Simulation summary

a free-standing (001) film of 6 cation layers cut from monoclinic (P21/c) HfO2, with 2 NH3 taken up on each face per 26 Å² cell
functional: r²SCAN+rVV10
remark: not checked against measurements; the lowest empty level may be a vacuum state; sensitive to the arrangement of H; the k-mesh can miss a band edge
χ (mean of both faces): 0.58 eV
calculated electronic band gap (counting any surface states): 3.78 eV